Calculated properties

Q: What does rev-vdW-DF2 give for the band of the Si-O stretch of O bonded to Hf and Si (mixed with the antisymmetric Hf-O stretch of O bonded to Hf and Si; the lower in wavenumber of 2 such; one mode per cell) at the reacting site after the step (O)2HfCl2* + H2O → (O)2HfCl(OH)* + HCl (earlier: HfCl4 binds at O-H and loses Cl as HCl, then the grafted group loses Cl as HCl to another O-H) on amorphous SiO2 surface model (OH coverage = 4.1 nm⁻²) (lateral cell size 1.5 nm²) (remark: such values missed their lab check in r2SCAN+rVV10; one small patch, and a learned potential made the glass; the product may have lower forms)?
A: The ω_harm is 995 cm⁻¹.

Q: What does rev-vdW-DF2 give for the band of the Si-H stretch of SiH bonded to three Si (one mode per cell) beside the reacting site before the step SiH3CH3(g) → SiH2CH3* + H* (at two bonded surface atoms (bare Si and bare Si)) on (110)-oriented silicon with hydrogen surface termination outside the reaction site (lateral cell size 1.3 nm²)?
A: The ω_harm is 2082 cm⁻¹.

Task: estimate the r²SCAN+rVV10 result for the band of the O-H stretch of hydrogen-bonded OH bonded to In and Zn (one mode per cell) at the reacting site before the step O-H* + O-SiH2(NHtBu)* → (O)2SiH2* + tBuNH2 (earlier: SiH2(NHtBu)2 binds at O-H and loses NHtBu as tBuNH2) on amorphous InGaZnO4 surface model (OH coverage = 6.9 nm⁻²) (lateral cell size 1.2 nm²) (remark: such values missed their lab check in r2SCAN+rVV10; one small patch, and a learned potential made the glass).
Answer: ω_harm 3653 cm⁻¹ and harmonic vibrational frequency upon H-to-D isotopic substitution 2660 cm⁻¹

Task: estimate the rev-vdW-DF2 result for the band of the skeletal bend at C bonded to C and three F (mixed with the antisymmetric C-F stretch of CF bonded to C and two F; skeletal bend at C bonded to C and two O; the 2nd highest in wavenumber of 4 such; one mode per cell) at the reacting site after the step OH* + CF3COOH → O2CCF3* + H2O on hydroxylated (-111) face of monoclinic-phase HfO2 with singly coordinated OH at 2.3 nm⁻² and bridging OH at 2.3 nm⁻² (lateral cell size 1.3 nm²) (remark: such values missed their lab check in r2SCAN+rVV10; the product may have lower forms).
Answer: ω_harm 594 cm⁻¹